First-principles data

Formula; Space group; Functional; Average QTAIM charge of Na [e]; Average QTAIM charge of Ag [e]; Average QTAIM charge of Ga [e]; Average QTAIM charge of F [e]
NaAgGaF₆; P4₂nm; r²SCAN; 0.91; 1.32; 2.20; -0.74